Computed values

Compound & Space group & Functional & Remark & Bulk modulus K [GPa] \\
\hline
TiMoNiCo$_5$ & Pmm2 & EAM (force field) & - & 148 \\
TaRuN & P4/nmm & MACE-MPA-0 (machine-learned potential) & doubtful: it relaxed to a cell whose proportions differ from the given one's by over 8% & 256 \\